compound, symmetry, system, method, calculated minimum vertical band gap [eV]
Ag₂InGaGeO₆, C2, -, mBEEF, 1.226
KYHfTiO₆, F4̄3m, at 8 GPa, PBE0, 4.612